Computed values

DFT (r2SCAN) predicts that a neutral vacancy on the Cr sublattice (site 2 of 4) in Al1 Cr8 Zr3 (P3m1, #156) (periodic cell with 36 atoms) has an average outward displacement of the defect's nearest neighbors of -0.038 angstrom and a largest displacement of a host atom of 0.119 angstrom.

DFT (PBEsol) predicts that a neutral vacancy on the O sublattice (site 1 of 4) in Ag1 O7 Sc1 V2 (C2, #5) (periodic cell with 33 atoms) has an average outward displacement of the defect's nearest neighbors of -0.014 angstrom and a largest displacement of a host atom of 1.350 angstrom.

DFT (r2SCAN) predicts that a neutral As antisite on the Al site (site 1 of 3) in Al3 As3 Ga4 P4 (Imm2, #44) (periodic cell with 28 atoms) has an average outward displacement of the defect's nearest neighbors of 0.123 angstrom and a largest displacement of a host atom of 0.124 angstrom.

DFT (r2SCAN) predicts that a neutral vacancy on the Se sublattice in As2 Se6 Sn3 (P-3, #147) (periodic cell with 33 atoms) has an average outward displacement of the defect's nearest neighbors of -0.830 angstrom and a largest displacement of a host atom of 0.959 angstrom.

DFT (r2SCAN) predicts that a neutral Pd-on-Au antisite in PdAu2Ag5 (Pbam) (32-atom cell) has an average outward displacement of the defect's nearest neighbors of -0.018 angstrom and a largest displacement of a host atom of 0.041 angstrom.

DFT (r2SCAN) predicts that a neutral vacancy on the In sublattice (14-fold site) in Ag4 In8 Sr1 (C2/m, #12) (periodic cell with 26 atoms) has an average outward displacement of the defect's nearest neighbors of -0.068 angstrom and a largest displacement of a host atom of 0.333 angstrom.

DFT (r2SCAN) gives a neutral As vacancy (site 2 of 4) in MgPd4As2 (P1) (28-atom cell) an average outward displacement of the defect's nearest neighbors of 0.184 angstrom and a largest displacement of a host atom of 1.331 angstrom.

DFT (r2SCAN) predicts that a neutral Nb vacancy in Nb2Al (I4/mcm) (24-atom cell) has an average outward displacement of the defect's nearest neighbors of -0.240 angstrom and a largest displacement of a host atom of 0.446 angstrom.